Computed values

At the r²SCAN on r²SCAN+rVV10 geometries level, a surface Ge atom (bonded to 3 Ge, and to I of the adsorbate; 0.6 Å below the adsorbate-free surface's top heavy atom; one of 3 alike) beside intact adsorbed HfI4 on bare Ge(100) slab with p(2×2) dimer buckling (coverage 0.78 per nm²) shows a ground-state Bader charge of Ge of 0.12 e, a Bader charge of Ge with the core hole (hole charge included) of -0.16 e and a highest minus lowest initial-state Ge 3d5/2 core-level shift (CLS) among like atoms of 0.22 eV.